Simulation summary

Crystal, Space group, Functional, Remark, Formation energy per atom [eV per atom]
Au2Pt, No. 164, PET-OMat-S (machine-learned potential), -, 0.00
ordered MgIn4.5Ga0.5, No. 123, LDA, doubtful: it includes the strain energy of another functional's geometry, -0.02
Ru2EuAs2, No. 139, r²SCAN, doubtful: it includes the strain energy of another functional's geometry, -0.80
elpasolite-type AlNaCs2F6, -, PBEsol+D3, doubtful: it includes the strain energy of another functional's geometry, -3.35
Ag5Pt7, No. 12, r²SCAN, -, -0.05
Al4Ru5Nb, No. 123, HSE06, doubtful: it includes the strain energy of another functional's geometry, -0.82
Zn4SSe3, Cm, PBEsol, -, -0.70
IrCaSr2, No. 62, HSE06, doubtful: it includes the strain energy of another functional's geometry, -0.18
W2Fe3V3Zr4, No. 166, BEEF-vdW, doubtful: it includes the strain energy of another functional's geometry, -0.10
Sn2RbCl5, No. 140, r²SCAN, -, -1.44
Ti3Ru2, P4/mmm, HSE06, doubtful: it includes the strain energy of another functional's geometry, -0.79
PdCo2Ti2, No. 127, rev-vdW-DF2, doubtful: it includes the strain energy of another functional's geometry, -0.45
SnCoTi, No. 194, r2SCAN+rVV10, -, -0.26
Hg4Cd2Se5S, No. 1, PBEsol, -, -0.34
Sn2ZnBa, No. 63, r²SCAN, -, -0.54
YMnC2, P63/mmc, HSE06, doubtful: it includes the strain energy of another functional's geometry, -0.15